First-principles data

compound  space group  system  functional  substitution energy [eV]
Cu2LaSi2  I4/mmm, no. 139  Ge(Si) center, site fraction 1/10  PET-OMat-S (machine-learned potential)  0.06
2H-WSe2  -  Sb(W) center, site fraction 1/8  PBE+D3(BJ)  4.44